Computed values

NdRh6Ge4 (P-6m2, hexagonal), P = 4 GPa by r2SCAN → optical reflectance for 589 nm light 52.85 %, refractive index at a wavelength of 589 nm 3.398, Im(ñ) at 589 nm 3.079, refractive index at a wavelength of 193 nm 1.833, Im(ñ) at 193 nm 1.980
PbHg3Te4 (P-43m, cubic) by r2SCAN → volume per atom 38.7 Å^3/atom
VAu2 (Cmcm, orthorhombic) by PBEsol+DMFT → largest paramagnetic-state d-shell local moment at long times 2.294 Bohr magnetons, largest instantaneous d-shell magnetic moment 2.774 Bohr magnetons
Co4Rh (I4/m, tetragonal) by vdW-DF-cx → density of states within about 0.2 eV of the Fermi energy 1.312 states/eV per atom, spin polarization ratio near the Fermi energy -57.46 %, maximum atom-resolved spin moment 1.715 Bohr magnetons
Hf2Ge2TiO10 (R3m, rhombohedral) by r2SCAN → mass density 8.081 g/cc, mean nearest-neighbour distance 2.055 angstrom, lattice constant a 3.457 angstrom, cell parameter along the c axis 42.30 angstrom, average distance from the Ge site to its 8 nearest neighbors 2.079 angstrom
Hf2NbVN4 (P-1, triclinic), P-1 ordering, 80% unlike pairs by PBEsol+SOC (remark: doubtful: it includes the strain energy of another functional's geometry) → ΔE vs. Cm order -4.107 meV/atom
Ta2WN3 (P-6, hexagonal) by LDA → density of states within about 0.2 eV of the Fermi energy 0.385 states/eV per atom
CaGa2Bi2 (P63/mmc) by r2SCAN → density of states within about 0.2 eV of the Fermi energy 0.037 states/eV per atom, shear modulus (VRH average) 25.75 GPa, E_Hill 64.03 GPa, elastic stiffness c11 79.69 GPa, elastic stiffness c12 26.55 GPa, elastic stiffness c13 23.51 GPa